First-principles data

crystal & space group & functional & highest spin moment of any atom [μB] & largest magnitude of the atomic orbital moment μL [μB] \\
\hline
Ag₃UO₄ & I4/mmm, no. 139 & r2SCAN+SOC & 1.046 & 0.505 \\